Calculated properties

bare TiN(100) versus amorphous SiO2 with 4.1 OH per nm², initial uptake of (2,4-dimethylpentadienyl)(ethylcyclopentadienyl)ruthenium after the inhibitor aniline (100 Pa; a full layer wherever it stays), precursor at 10 Pa / transition-state theory on optB88-vdW//r²SCAN+rVV10 (no better than guessing on published processes) (remark: r2SCAN+rVV10 missed its lab check on sticking probabilities; first steps on ideal surfaces, not a film's selectivity; one patch of a glass that a learned potential made; the slab has a lower form; this approach missed its lab check on selectivity; uptake on SiO2 is rough; uptake on TiN(100) is rough) / log10(rate on TiN(100) / rate on SiO2) at 250 °C -48.0 / log10(rate on TiN(100) / rate on SiO2) at 350 °C -41.3